Computed values

BaSrZnP2 (Cmc2_1) / r²SCAN / large-polaron binding energy for holes: 26 meV / binding energy E_b of the Frohlich electron polaron: 25 meV
IrSb2 (P21/c) / r²SCAN / large-polaron binding energy for holes: 4 meV / binding energy E_b of the Frohlich electron polaron: 7 meV
chalcopyrite silver aluminum ditelluride / r²SCAN / large-polaron binding energy for holes: 11 meV / binding energy E_b of the Frohlich electron polaron: 6 meV
alpha-AgGaO2 (R-3m) / r²SCAN / large-polaron binding energy for holes: 94 meV / binding energy E_b of the Frohlich electron polaron: 48 meV